DFT results

PET-OMAD-S+D3(BJ) (machine-learned potential) gives Pt3Cs2S2Se2 in No. 42 (+2% biaxial strain in the (001) plane, other dimensions held) an energy relative to the unstrained cell of 6.629 meV/atom and a mean in-plane stress, positive in tension of 2.020 GPa.
r²SCAN gives Nb2ZrHfO8 in No. 38 (-2% biaxial strain in the (001) plane) an energy relative to the unstrained cell of 17.42 meV/atom and a mean in-plane stress, positive in tension of -12.85 GPa.
SevenNet-l3i5 (machine-learned potential) predicts that HfVSe4 in Pc (+1.5% biaxial strain in the (001) plane, other dimensions held) has an energy relative to the unstrained cell of 4.491 meV/atom and a mean in-plane stress, positive in tension of 2.099 GPa.
GGA-PBE predicts that Al2Cu in P-3m1 (-1.2% biaxial strain in the (0001) plane) (remark: doubtful) has an energy relative to the unstrained cell of 2.685 meV/atom.
LDA gives HgMgS2 in No. 160 (-3.6% biaxial strain in the (0001) plane) an energy relative to the unstrained cell of 19.71 meV/atom and a mean in-plane stress, positive in tension of -3.680 GPa.
rigid-ion Morse (force field) gives Sn2GeSiO8 in No. 47 (+1.6% uniaxial strain along [100]) an energy relative to the unstrained cell of 2.911 meV/atom and a uniaxial stress, positive in tension of 5.518 GPa.
GFN1-xTB (tight binding) gives AlInPAs in No. 156 (-1% biaxial strain in the (0001) plane) an energy relative to the unstrained cell of 1.962 meV/atom and a mean in-plane stress, positive in tension of -1.335 GPa.
GGA-PBEsol gives Tl8C4Te2SeS in No. 160 (+2% biaxial strain in the (11-20) plane, other dimensions held) (remark: doubtful) an energy relative to the unstrained cell of 6.194 meV/atom.